DFT results

Calculations on a sheet of AsP (space group C2) (1 layer) with HSEsol yield an ionization potential (IP) of 4.99 eV.
Calculations on Pb<sub>4</sub>TeSe<sub>3</sub> (space group #221) with GGA-PBEsol yield an average volume per atom of 29.5 Å3/atom.
With GGA-PBEsol, we obtain for Ga substituting for Si in ZnSiO<sub>3</sub> (space group #155) (1 of 8 replaced) a cell length a of 4.933 Å, a unit-cell parameter c of 12.88 Å, an average distance from the impurity site to the 6 nearest atoms of 1.990 Å and a relative variation of the volume per atom of 1.499 %.
Calculations on FeCo2Sn3 (space group Pmma) with PET-OMat-S (machine-learned potential) yield an E<sub>form</sub> of -0.05 eV per atom.
With GGA-PBEsol, we obtain for a neutral vacant Ti site in TiTaW (space group #74) (36 atoms per supercell) a near-Fermi-level density of states (DOS, window half-width ≈ 0.4 eV) of 0.812 states/eV per atom.
With GGA-PBEsol, we obtain for the InVC<sub>2</sub>(11-20) surface (space group #160) (10.2-Å-thick slab) an ionization potential (IP) of 4.22 eV.
With HSE, we obtain for In substituting for Ge in beta-Ge<sub>3</sub>N<sub>4</sub> (space group #176) (1 of 12 replaced) a theoretical largest gap near E<sub>F</sub> of 2.227 eV, a theoretical E<sub>gap</sub> (HOMO-LUMO) of 0.000 eV, a total magnetic moment per cell of 1 μ_B and a largest local magnetic moment (spin contribution) of 0.239 μ_B.
Calculations on a two-dimensional crystal of BiMoN<sub>3</sub> (space group #99) (1L) with DFT-LDA (remark: doubtful) yield an ionization potential (IP) of 8.51 eV.